Calculated properties

parallel bilayer of WS2 on MoS2 midway between AbA BcB and AbA CaC stacking, atomic planes lettered upward, capitals mark anions, mismatch taken up by strain, field D/ε0 applied normal to the layers, positive when directed upward, atomic coordinates frozen
functional: DFT-LDA
remark: not checked against measurements
energy relative to AbA BcB stacking at 2 V/nm: 17.02 meV per unit cell